First-principles data

H-free a-SiO_xC_y with 9 at.% C (cell composition Si42C10O64), one H2O molecule, at rest in the lowest-energy site of one cell, centered 2.61 Å from the nearest atom of the pristine glass, shortest contact H–O 2.09 Å by r2SCAN+rVV10 (remark: the glass is a bond-switching model; for the intact gas, which may also react with the glass) -> guest harm. vib. freq. (highest, glass fixed) 3830 cm⁻¹, ω_harm of the guest (2nd highest mode, fixed host) 3720 cm⁻¹, ω_harm of the guest (3rd highest mode, fixed host) 1600 cm⁻¹, 4th highest harmonic vibrational wavenumber of the guest in the rigid glass 490 cm⁻¹, 5th highest harmonic vibrational wavenumber of the guest in the rigid glass 430 cm⁻¹, 6th highest harmonic vibrational wavenumber of the guest in the rigid glass 280 cm⁻¹
lanthanum palladium silicide (La3Pd5Si) (Imma, #74), at the r2SCAN equilibrium geometry, lattice constants ordered a < c < b by r2SCAN meta-GGA -> G/A (ballistic) across (001) 0.220 ×10¹⁵ S/m², G/A (ballistic) across (100) 0.267 ×10¹⁵ S/m², G/A (ballistic) across (010) 0.228 ×10¹⁵ S/m², G/A (ballistic) across (110) 0.259 ×10¹⁵ S/m², G/A (ballistic) across (101) 0.252 ×10¹⁵ S/m², G/A (ballistic) across (011) 0.227 ×10¹⁵ S/m²